r2SCAN+rVV10 predicts that the 8-formula-unit anatase TiO2 cell containing 1 substitutional Be_Ti and 2 interstitial H_i (lowest-energy configuration found, zero stress, space group P1) (remark: not checked against measurements) has a ⟨Ti–X⟩ bond length of 1.936 Å, a length of the shortest bond to any titanium atom of 1.834 Å, a Ti effective coordination number of 5.6, a maximum Ti displacement from the ideal position of 0.24 Å, a ⟨Be–X⟩ bond length of 1.658 Å and a length of the shortest bond to any beryllium atom of 1.584 Å. r2SCAN+rVV10 gives (K, Ta) co-doped Ruddlesden-Popper Sr3Ti2O7 (2 K on Sr sites and 2 Ta on Ti sites per 2 formula units) (lowest-energy configuration found, zero stress, space group C2) (remark: not checked against measurements) a ⟨Ti–X⟩ bond length of 1.945 Å, a length of the shortest bond to any titanium atom of 1.787 Å, a Ti effective coordination number of 5.6, a maximum Ti displacement from the ideal position of 0.21 Å and a maximum O displacement from the ideal position of 0.32 Å. r2SCAN+rVV10 gives Ga-substituted anatase TiO2 with 4 Ga on the Ti sublattice and 2 vacancies on the O sublattice per 8 f.u. (lowest-energy configuration found, zero stress, space group P1) (remark: not checked against measurements; the anatase cell is probably only metastable; the anatase cell is partly reconstructed) a ⟨Ti–X⟩ bond length of 1.922 Å, a length of the shortest bond to any titanium atom of 1.708 Å, a Ti effective coordination number of 5.1, a maximum Ti displacement from the ideal position of 1.18 Å, a ⟨Ga–X⟩ bond length of 1.883 Å and a length of the shortest bond to any gallium atom of 1.796 Å. r2SCAN+rVV10 predicts that Be-substituted TiO2 in the brookite phase (1 Be replacing Ti, 1 O vacancy, 16-f.u. cell) (lowest-energy configuration found, zero stress, space group P1) (remark: not checked against measurements; the brookite cell is partly reconstructed; the brookite cell's phonons weren't tested) has a ⟨Ti–X⟩ bond length of 1.927 Å, a Ti effective coordination number of 5.4, a ⟨Be–X⟩ bond length of 1.655 Å and a Be effective coordination number of 3.6. r2SCAN+rVV10 gives anatase TiO2 co-doped with 2 Al on Ti and 2 F on O sites per 8 formula units (lowest-energy configuration found, zero stress, space group P2221) (remark: not checked against measurements) a ⟨Ti–X⟩ bond length of 1.933 Å, a Ti effective coordination number of 5.7, a ⟨Al–X⟩ bond length of 1.868 Å and an Al effective coordination number of 5.8. r2SCAN+rVV10 predicts that rutile-phase TiO2 ((110) film clamped to the lattice of RuO2, space group Cmm2) (remark: not checked against measurements) has a ⟨Ti–X⟩ bond length of 1.944 Å, a length of the shortest bond to any titanium atom of 1.873 Å, a Ti effective coordination number of 5.5, a maximum Ti displacement from the ideal position of 0.17 Å and a maximum O displacement from the ideal position of 0.01 Å. r2SCAN+rVV10 gives a periodic stack of TiO2 and SnO2 (110) layers sharing one rutile lattice ((m, n) = (1, 1) cation planes, stress σ = 0, SG Pm) (remark: not checked against measurements) a ⟨Ti–X⟩ bond length of 1.953 Å, a length of the shortest bond to any titanium atom of 1.834 Å, a Ti effective coordination number of 5.4, a maximum Ti displacement from the ideal position of 0.21 Å, a ⟨Sn–X⟩ bond length of 2.038 Å and a length of the shortest bond to any tin atom of 2.023 Å. r2SCAN+rVV10 predicts that α-PbO2-type TiO2 with 1 Ga for Ti and 1 Ta for Ti in 16 formula units (lowest arrangement found, stress-free, space group C2) (remark: not checked against measurements; the α-PbO2-type cell's phonons weren't tested) has a ⟨Ti–X⟩ bond length of 1.940 Å, a Ti effective coordination number of 5.5, a ⟨Ga–X⟩ bond length of 1.975 Å, a Ga effective coordination number of 5.9, a ⟨Ta–X⟩ bond length of 1.967 Å and a Ta effective coordination number of 5.7.